DFT results

When polar orthorhombic (Pca21) ZrO$_{2}$ with Gd on 6.25% of the cation sites and compensating vacancies on 1.56% of the O sites ((001) epitaxial film, biaxial strain of +1%, alloy modelled by one Zr$_{30}$Gd$_{2}$O$_{63}$ SQS, spatially uniform switching by oxygen transit through the metal planes, via Pbcm) is calculated with HSE06 on r2SCAN+rVV10 geometries (remark: 4f levels left out), the computed VBM–CBM gap (at the transition state) is 4.54 eV.

We ran DFT-LDA on GaN with 33.3% cation-site Lu doping in the layered-hexagonal (h-BN-type) phase, layers held planar (unstressed, disorder represented by a single Ga$_{32}$Lu$_{16}$N$_{48}$ quasirandom cell) (remark: the same calculation in HSE06 missed its lab check) and found that its computed VBM–CBM gap (counting any defect levels) is 1.27 eV.

We ran DFT-LDA on rock salt GaN with Zn on 25% of the cation sites and Ti on 25% of the cation sites (stress-free, one quasi-random Ga24Zn12Ti12N48 cell) (remark: the same calculation in HSE06 missed its lab check) and found that its computed VBM–CBM gap (counting any defect levels) is 0.80 eV.

We ran DFT-LDA on monolayer SnSe in the SnS structure (with +4% biaxial strain applied, after relaxing an initially polar structure) (remark: not checked against measurements) and found that its computed VBM–CBM gap is 0.96 eV.

We ran r2SCAN+rVV10 on non-polar orthorhombic (Pbcn) HfO2 with Be on 3.12% of the cation sites and compensating vacancies on 1.56% of the O sites (stress-free, one quasi-random Hf31BeO63 cell) (remark: not checked against measurements) and found that its computed VBM–CBM gap (counting any defect levels) is 4.55 eV.

When Sr-site-substituted SrTiO$_{3}$ in the perovskite structure (4 Ca per 8 f.u.) (one quasi-random cell, (001) film clamped to the lattice of SrMoO3, space group Pm) is calculated with DD-PBE0 on r2SCAN+rVV10 geometries (remark: not checked against measurements; for one orientation of the dopants), the computed VBM–CBM gap is 4.00 eV.

We ran HSE06 on r2SCAN+rVV10 geometries on monoclinic (P21/c) Hf0.5Zr0.5O2 with La on 6.25% of the cation sites and compensating vacancies on 1.56% of the O sites (clamped to the polar phase's (111) plane at +3% biaxial strain, in its own lowest orientation, one quasi-random Hf15Zr15La2O63 cell) (remark: not checked against measurements) and found that its computed VBM–CBM gap (counting any defect levels) is 5.09 eV.

When layered hexagonal (held flat) Al0.67Sc0.33N with La on 8.33% of the cation sites (clamped to the wurtzite phase's (0001) plane at -2% biaxial strain, one quasi-random Al28Sc16La4N48 cell) is calculated with HSE06 on r2SCAN+rVV10 geometries (remark: this method missed its lab check), the computed VBM–CBM gap (counting any defect levels) is 2.09 eV.